Simulation summary

compound; case; functional; remark; result
gas-phase DEA reaction IrF3Cl + e⁻ → IrF3 + Cl⁻; -; r2SCAN-D4//ωB97X-D3(BJ); not checked against measurements; thermochemical threshold energy at 0 K -0.22 eV
a-HfO2 with a surface OH coverage of 6.7 per nm²; "reaction [C2H5O]* + HfI4 → I* + [C2H5O]HfI3 at a full inhibitor layer of ethanol (bound by EtOH + OH* → C2H5O* + H2O; 5.9 per nm²), less one molecule per cell,, at a gas pressure of 10 Pa, in a 1.19 nm² simulation cell"; transition-state theory on r2SCAN+rVV10; "not checked against measurements; a lower path may exist; from a constrained structure, not a true saddle; one patch of a glass that a learned potential made; the top may be a constrained point on the way into the layer; with estimated vibrations"; "Arrhenius activation energy of the reaction from the adsorbed state (250 °C) 0.67 eV; log10 of the prefactor of the reaction from the adsorbed state in s⁻¹ (250 °C) 12.0; log10 of the rate constant of the reaction from the adsorbed state in s⁻¹ (250 °C) 5.5; log10 of the reaction probability per collision (250 °C) -6.0"